| Crystal | Space group | System | Method | Remark | Result | measured |
|---|---|---|---|---|---|---|
| Y2MgCo5Ni4 | R3m | double counting: fixed, bands: pbesol, kelvin: 600 | PBEsol+DMFT at 600 K with a fixed double counting, paramagnetic | - | paramagnet's gap by DMFT 0.0 eV; mass enhancement by DMFT 2.11; electronic heat capacity coefficient γ by DMFT, per formula unit 106.1 mJ/(mol K²); paramagnet's largest lasting local moment along one axis by DMFT 0.84 μB; largest instantaneous local moment along one axis by DMFT 1.58 μB | - |
| Pd<sub>7</sub>Se<sub>4</sub> | P2<sub>1</sub>2<sub>1</sub>2 | - | PBEsol+DMFT at 600 K with a fixed double counting, paramagnetic | - | paramagnet's gap by DMFT 0.0 eV; mass enhancement by DMFT 1.09; electronic heat capacity coefficient γ by DMFT, per formula unit 12.9 mJ/(mol K²); largest instantaneous local moment along one axis by DMFT 0.81 μB; paramagnet's largest lasting local moment along one axis by DMFT 0.05 μB | - |
| VPdGe | Pnma | double counting: fixed, bands: r2scan, kelvin: 600 | r2SCAN+DMFT at 600 K with a fixed double counting, paramagnetic | - | paramagnet's gap by DMFT 0.0 eV; paramagnet's largest lasting local moment along one axis by DMFT 1.18 μB; largest instantaneous local moment along one axis by DMFT 2.25 μB | - |
| YCo<sub>3</sub>Cu<sub>2</sub> | P6/mmm | double counting: fixed, bands: r2scan, kelvin: 600 | r2SCAN+DMFT at 600 K with a fixed double counting, paramagnetic | - | paramagnet's gap by DMFT 0.0 eV; paramagnet's largest lasting local moment along one axis by DMFT 0.72 μB; largest instantaneous local moment along one axis by DMFT 1.53 μB | - |
| CoPdZn<sub>2</sub> | I4/mmm | double counting: fixed, bands: r2scan, kelvin: 600 | r2SCAN+DMFT at 600 K with a fixed double counting, paramagnetic | - | paramagnet's gap by DMFT 0.0 eV; paramagnet's largest lasting local moment along one axis by DMFT 0.60 μB; largest instantaneous local moment along one axis by DMFT 1.36 μB | - |
| Mo<sub>3</sub>C<sub>2</sub> | R-3c | - | r2SCAN+DMFT at 600 K with a fixed double counting, paramagnetic | - | paramagnet's gap by DMFT 0.0 eV; mass enhancement by DMFT 1.12; electronic heat capacity coefficient γ by DMFT, per formula unit 9.7 mJ/(mol K²); largest instantaneous local moment along one axis by DMFT 1.73 μB; paramagnet's largest lasting local moment along one axis by DMFT 0.09 μB | Mo3C2 (complex hexagonal, P63/mmc): band gap = 0 eV (a metal, no gap) |
| Co2CuAl3 | P-3m1 | double counting: fixed, bands: r2scan, kelvin: 600 | r2SCAN+DMFT at 600 K with a fixed double counting, paramagnetic | - | paramagnet's gap by DMFT 0.0 eV; mass enhancement by DMFT 1.38; electronic heat capacity coefficient γ by DMFT, per formula unit 12.9 mJ/(mol K²); paramagnet's largest lasting local moment along one axis by DMFT 0.24 μB; largest instantaneous local moment along one axis by DMFT 1.29 μB | - |
| MgScV2MoN5 | P63mc | double counting: fixed, bands: r2scan, kelvin: 600 | r2SCAN+DMFT at 600 K with a fixed double counting, paramagnetic | - | paramagnet's gap by DMFT 0.0 eV; mass enhancement by DMFT 1.48; electronic heat capacity coefficient γ by DMFT, per formula unit 12.1 mJ/(mol K²); paramagnet's largest lasting local moment along one axis by DMFT 0.41 μB; largest instantaneous local moment along one axis by DMFT 1.76 μB | - |
| VC<sub>7</sub>S<sub>2</sub> | P3 | double counting: fixed, bands: r2scan, kelvin: 600 | r2SCAN+DMFT at 600 K with a fixed double counting, paramagnetic | - | paramagnet's gap by DMFT 0.0 eV; mass enhancement by DMFT 1.47; electronic heat capacity coefficient γ by DMFT, per formula unit 13.8 mJ/(mol K²); paramagnet's largest lasting local moment along one axis by DMFT 0.51 μB; largest instantaneous local moment along one axis by DMFT 1.80 μB | - |
| FeSi2 | P4/mmm | double counting: fixed, bands: r2scan, kelvin: 600 | r2SCAN+DMFT at 600 K with a fixed double counting, paramagnetic | - | paramagnet's gap by DMFT 0.0 eV; mass enhancement by DMFT 1.30; electronic heat capacity coefficient γ by DMFT, per formula unit 2.3 mJ/(mol K²); lasting local moment by DMFT 0.10 μB; largest instantaneous local moment along one axis by DMFT 1.54 μB | FeSi2 (β, Cmce): band gap = 0.89 eV (direct, optical absorption) |
| TiTl2 | R-3m | double counting: fixed, bands: r2scan, kelvin: 600 | r2SCAN+DMFT at 600 K with a fixed double counting, paramagnetic | - | paramagnet's gap by DMFT 0.0 eV; mass enhancement by DMFT 1.38; paramagnet's largest lasting local moment along one axis by DMFT 0.40 μB; largest instantaneous local moment along one axis by DMFT 1.70 μB | - |
| NbCrGe | P4/nmm | double counting: fixed, bands: pbesol, kelvin: 600 | PBEsol+DMFT at 600 K with a fixed double counting, paramagnetic | - | paramagnet's gap by DMFT 0.0 eV; mass enhancement by DMFT 2.00; electronic heat capacity coefficient γ by DMFT, per formula unit 23.3 mJ/(mol K²); paramagnet's largest lasting local moment along one axis by DMFT 1.25 μB; largest instantaneous local moment along one axis by DMFT 2.37 μB | - |
| ScZr<sub>8</sub>Co<sub>9</sub>Ni<sub>3</sub>Sn<sub>9</sub> | P31m | - | r2SCAN+DMFT at 600 K with a fixed double counting, paramagnetic | - | paramagnet's gap by DMFT 0.0 eV; largest instantaneous local moment along one axis by DMFT 1.46 μB; paramagnet's largest lasting local moment along one axis by DMFT 0.61 μB | - |
| Zr2Ti2N3 | C2/m | - | PBEsol+DMFT at 600 K with a fixed double counting, paramagnetic | - | paramagnet's gap by DMFT 0.0 eV; mass enhancement by DMFT 1.11; electronic heat capacity coefficient γ by DMFT, per formula unit 9.1 mJ/(mol K²); largest instantaneous local moment along one axis by DMFT 1.52 μB; paramagnet's largest lasting local moment along one axis by DMFT 0.09 μB | - |
| Nb4GaC3 | P63/mmc | - | PBEsol+DMFT at 600 K with a fixed double counting, paramagnetic | - | paramagnet's gap by DMFT 0.0 eV; mass enhancement by DMFT 1.07; electronic heat capacity coefficient γ by DMFT, per formula unit 6.3 mJ/(mol K²); largest instantaneous local moment along one axis by DMFT 1.69 μB; paramagnet's largest lasting local moment along one axis by DMFT 0.00 μB | - |
| Co15Ni2Pd | P-31m | - | r2SCAN+DMFT at 600 K with a fixed double counting, paramagnetic | - | paramagnet's gap by DMFT 0.0 eV; largest instantaneous local moment along one axis by DMFT 1.65 μB; paramagnet's largest lasting local moment along one axis by DMFT 1.00 μB | - |
| NiFe<sub>2</sub>Se<sub>3</sub> | Cmme | double counting: fixed, kelvin: 600 | PBEsol+DMFT at 600 K with a fixed double counting, paramagnetic | - | paramagnet's gap by DMFT 0.0 eV; mass enhancement by DMFT 2.25; electronic heat capacity coefficient γ by DMFT, per formula unit 24.2 mJ/(mol K²); lasting local moment by DMFT 1.50 μB; instantaneous local moment by DMFT 2.34 μB | - |
| Co<sub>2</sub>ZnSi | Fm-3m | - | PBEsol+DMFT at 600 K with a fixed double counting, paramagnetic | - | paramagnet's gap by DMFT 0.0 eV; mass enhancement by DMFT 1.50; electronic heat capacity coefficient γ by DMFT, per formula unit 7.0 mJ/(mol K²); largest instantaneous local moment along one axis by DMFT 1.33 μB; lasting local moment by DMFT 0.20 μB | - |
| TiTaNb<sub>4</sub>Mn<sub>9</sub>Sn<sub>5</sub> | I-4 | double counting: fixed, bands: r2scan, kelvin: 600 | r2SCAN+DMFT at 600 K with a fixed double counting, paramagnetic | - | paramagnet's gap by DMFT 0.0 eV; paramagnet's largest lasting local moment along one axis by DMFT 0.98 μB; largest instantaneous local moment along one axis by DMFT 2.26 μB | - |
| ScCoGa | P-62m | double counting: fixed, bands: pbesol, kelvin: 600 | PBEsol+DMFT at 600 K with a fixed double counting, paramagnetic | - | paramagnet's gap by DMFT 0.0 eV; mass enhancement by DMFT 1.58; electronic heat capacity coefficient γ by DMFT, per formula unit 6.9 mJ/(mol K²); paramagnet's largest lasting local moment along one axis by DMFT 0.37 μB; largest instantaneous local moment along one axis by DMFT 1.50 μB | - |
| Nb3CrMn2Si3 | Amm2 | double counting: fixed, bands: r2scan, kelvin: 600 | r2SCAN+DMFT at 600 K with a fixed double counting, paramagnetic | - | paramagnet's gap by DMFT 0.0 eV; paramagnet's largest lasting local moment along one axis by DMFT 1.00 μB; largest instantaneous local moment along one axis by DMFT 2.19 μB | - |
| Cr3Fe3Ga2B | P-62m | double counting: fixed, bands: r2scan, kelvin: 600 | r2SCAN+DMFT at 600 K with a fixed double counting, paramagnetic | - | paramagnet's gap by DMFT 0.0 eV; lasting local moment by DMFT 1.67 μB; instantaneous local moment by DMFT 2.6 μB | - |
| NdFeSi | P4/nmm | - | PBEsol+DMFT at 600 K with a fixed double counting, paramagnetic | 4f levels left out; 4f moments left out | paramagnet's gap by DMFT 0.0 eV; mass enhancement by DMFT 1.50; electronic heat capacity coefficient γ by DMFT, per formula unit 12.6 mJ/(mol K²); instantaneous local moment by DMFT 1.9 μB; lasting local moment by DMFT 0.70 μB | - |
| Ca2NiCoN2 | P42/mnm | double counting: fixed, bands: r2scan, kelvin: 600 | r2SCAN+DMFT at 600 K with a fixed double counting, paramagnetic | - | paramagnet's gap by DMFT 0.0 eV; paramagnet's largest lasting local moment along one axis by DMFT 1.26 μB | - |